First-principles data

Within r2SCAN+U shifted to the HSE06 gap, CoNa4TeO6 in P2/c, #13 is found to have a refractive index nearly perpendicular to (100) at a wavelength of 589 nm of 1.77, a n (E ∥ b, λ = 589 nm) of 1.81 and a principal index of refraction at λ = 589 nm with vibration direction 7° from c of 1.83.
radium zinc iridium oxide (Ra2ZnIrO6) in Fm-3m, #225 was studied in r2SCAN, where its ⟨q_Bader⟩(Ra) equals 1.65 e, its ⟨q_Bader⟩(Zn) equals 1.42 e, its ⟨q_Bader⟩(Ir) equals 2.17 e and its ⟨q_Bader⟩(O) equals -1.15 e.
Within r2SCAN+U, potassium aluminum vanadium fluoride (KAlVF6) in Imma, #74 is found to have an electron effective mass along a of 0.58 m_0, an electron mass parallel to the c-axis of 0.60 m_0 and a m_e* along b of 0.61 m_0.
intermetallic CaCu5In2 in Immm, #71 was studied in r2SCAN, where its mass density equals 6.95 g/cm^3.
Within r2SCAN+rVV10, Pu(HPO3)2 in P-3m1 is found to have a largest on-site spin moment (sphere-integrated) of 3.54 μ_B.
Within r2SCAN+rVV10, Cs4RbNaAs2 in P-6m2 is found to have a minimum Na–As interatomic distance of 3.35 Å, a minimum Rb–As interatomic distance of 3.35 Å and a Cs–Cs nearest-neighbor distance of 3.78 Å.
magnesium tin molybdenum oxide (MgSnMoO6) in P4_2nm, #102 was studied in r2SCAN, where its number of electrons in occupied 2p states per O atom equals 5.0 and its O 2p-band center vs. VBM (occupied states) equals -2.66 eV.
intermetallic ScTi2Al4 in I4/mmm, #139 was studied in r2SCAN, where its net magnetic moment μ equals 0.00 μB per atom.
C6H8CdI2N4 in C2/c, #15 was studied in r2SCAN+rVV10, where its elastic stiffness constant C44 equals 5.6 GPa, its elastic stiffness constant C55 equals 4.7 GPa, its elastic stiffness constant C66 equals 0.3 GPa, its elastic stiffness constant C15 equals -5.5 GPa, its elastic stiffness constant C25 equals 1.5 GPa and its elastic stiffness constant C35 equals -0.7 GPa.
intermetallic Zn2InGa6 in P4/mmm, #123 was studied in r2SCAN, where its free-carrier plasma frequency equals 9.49 eV, its rms Fermi velocity ⟨v_F²⟩^(1/2) equals 13.2 ×10⁵ m/s, its ρ·λ equals 7.46 ×10⁻¹⁶ Ω m², its smallest intraband plasma frequency equals 8.35 eV, its ω_p,max equals 10.02 eV and its resistivity × MFP along the best axis equals 6.79 ×10⁻¹⁶ Ω m².
Within r2SCAN, Sc2Ni3Pt3 in Pmmm is found to have a V/N of 14.2 Å3/atom.
Within r2SCAN, barium molybdenum nitride (Ba2MoN3) in Cmce, #64 is found to have a V_zz(Mo) of -7.04 ×10²¹ V/m², an EFG asymmetry (Mo) of 0.42, an absolute value of eQV_zz/h at the molybdenum nucleus of 3.74 MHz and a max. NQR freq. (Mo) of 1.09 MHz.
Within r2SCAN+rVV10, rubidium ruthenium bromide (Rb2RuBr6) in Fm-3m, #225 is found to have an effective mass of electrons of 2.10 m_0.
rubidium lanthanum hafnium sulfide (Rb3La3HfS8) in R-3m, #166 was studied in r2SCAN+rVV10, where its average volume of rubidium atoms by Bader partitioning equals 28.3 Å^3, its average volume of lanthanum atoms by Bader partitioning equals 21.6 Å^3, its average volume of hafnium atoms by Bader partitioning equals 12.7 Å^3 and its average volume of sulfur atoms by Bader partitioning equals 34.4 Å^3.
rock salt KBr in Fm-3m, #225 was studied in r2SCAN+rVV10, where its Pugh ratio (K/G) equals 1.92, its P-wave velocity V_P equals 3.26 km s⁻¹, its shear-wave speed c_s equals 1.81 km s⁻¹, its average acoustic velocity equals 2.01 km s⁻¹, its Debye temperature equals 183 K and its minimum lattice thermal conductivity κ_min equals 0.36 W/(m K). Experiment gives KBr (Fm-3m) a longitudinal speed of sound of 3.032 km/s (NaCl structure, polycrystal, derived from elastic constants and density, VRH average), a transverse speed of sound of 1.696 km/s (rock salt, single crystal, 300 K, Hill average of single-crystal constants, ultrasonic pulse) and a Debye temperature of 177 K (rock salt).
Within r2SCAN, the 99Ru Mössbauer spectrum of RuAg3Cl2F6 in C2/m, #12 is found to have a Ru isomer shift δ (vs. Ru metal) of -0.05 mm/s, a nuclear quadrupole coupling constant of ruthenium of -0.35 mm/s, a V_zz(Ru) of -4.49 ×10²¹ V/m² and an EFG asymmetry (Ru) of 0.07.
intermetallic V2Ni in Fmmm, #69 was studied in r2SCAN, where its imaginary dielectric function ε_2 (interband only) at 3 eV equals 25 and its imaginary dielectric function ε_2 (interband only) at 5 eV equals 9.8.
cesium lithium iridium chloride (Cs2LiIrCl6) in P-3m1, #164 was studied in r2SCAN+rVV10 shifted to the HSE06 gap, where its long-wavelength refractive index equals 1.82, its optical dielectric constant equals 3.33, its index of refraction at 589 nm equals 1.86, its birefringence Δn at long wavelengths equals 0.007, its Δn at 589 nm equals 0.008 and its V_d equals 35.
intermetallic SrAu4In6 in I-42m, #121 was studied in r2SCAN, where its electronic DOS at the Fermi energy equals 0.42 per eV per atom.
intermetallic Sc3AuGa3 in Imm2, #44 was studied in r2SCAN (remark: metallic, and in good metals electrons carry most of the heat), where its Pugh ratio (K/G) equals 1.76, its P-wave velocity V_P equals 4.85 km s⁻¹, its shear-wave speed c_s equals 2.75 km s⁻¹, its average acoustic velocity equals 3.06 km s⁻¹, its Debye temperature equals 342 K and its minimum lattice thermal conductivity κ_min equals 0.81 W/(m K).
yttrium nickel boride (Y2Ni6B) in R-3m, #166 was studied in r2SCAN, where its free-carrier plasma frequency equals 2.92 eV, its rms Fermi velocity ⟨v_F²⟩^(1/2) equals 3.48 ×10⁵ m/s, its ρ·λ equals 21.5 ×10⁻¹⁶ Ω m², its smallest intraband plasma frequency equals 2.67 eV, its ω_p,max equals 3.37 eV and its resistivity × MFP along the best axis equals 17.0 ×10⁻¹⁶ Ω m².
Within r2SCAN, cesium actinium niobium oxide (Cs3AcNb2O8) in P-3m1, #164 is found to have a V/N of 22.3 Å3/atom.
Within r2SCAN, WRbO2F3 in Imma, #74 is found to have a minimum W–O interatomic distance of 1.72 Å, a minimum W–F interatomic distance of 1.91 Å and a minimum Rb–O interatomic distance of 2.84 Å.
Within r2SCAN, gallium niobium oxide (GaNbO4) in Pnc2, #30 is found to have a calculated a_V (lowest direct gap) of -2.63 eV and a modulus of hydrostatic compression of 197 GPa.